Task: estimate the PBEsol result for neutral interstitial B (B_i) in ScZrCu10 in Pmmm, No. 47 (24-atom cell, chemical potentials of the pure elements).
Answer: energy of formation 0.38 eV

Task: estimate the r2SCAN+SOC result for Ba on the Sr site (BaSr) in β-SrSi2 (1-in-10 replacement).
Answer: substitutional energy 0.18 eV

Q: What does HSE06 give for MnAu2Ag6 in P-1, No. 2?
A: The density of states N(E) averaged over approximately E_F ± 0.4 eV is 0.242 states/eV per atom, the DOS spin polarization near E_F is -7.02 % and the maximum spin magnetic moment on a single atom is 4.552 Bohr magnetons.

Q: What does rVV10 give for a neutral Cu vacancy defect (VCu) in CuInHf2O6 in R3, No. 146 (cell size N_atoms = 70)?
A: The calculated largest energy gap near the Fermi level is 1.183 eV and the calculated electronic gap between occupied and empty levels is 0.000 eV.

Task: estimate the PBEsol result for In2Sn(001) surface in C2/m, No. 12 (thickness t = 6.5 Å).
Answer: work function 4.27 eV

Q: What does LDA give for Ti4Si2CdSb5 in Amm2 (middle pair) (remark: doubtful: it includes the strain energy of another functional's geometry)?
A: The binding energy E_b of the defect pair (negative for attraction) is 0.279 eV.

Q: What does PBEsol give for a (0001) slab of Ba2NiF6 (ca. 9 Å thick, in the ordered crystal's own setting) (remark: doubtful)?
A: The geometric thickness (center to center of the outermost atoms) is 6.660 Å.

Q: What does PBEsol give for Cs2CuAuCl6(100) surface in I4/mmm, No. 139 (thickness t = 14.2 Å)?
A: The electron affinity is 5.18 eV.